We ran r2SCAN+rVV10 on Fm-3m SrF2(111) on Cmce LaOS(111), fit 2 and found that its work of separation is 0.487 J/m², its shortest distance across is 2.65 Å and its interface dipole is -0.0937 eV.
When an Ir(001) coating on InTaO₄(010) is calculated with r2SCAN+rVV10 (remark: this method failed a lab check: a work of adhesion's change between two substrates), the work of separation is 1.82 J/m², the work of adhesion (at most twice the metal's surface energy) is 1.82 J/m² and the contact angle is 119 degrees.